TaMnB₄ (Pmmm) by GGA-PBE -> density of states within about 0.4 eV of the Fermi level 0.402 states/eV per atom, largest spin moment on one atom 2.188 μB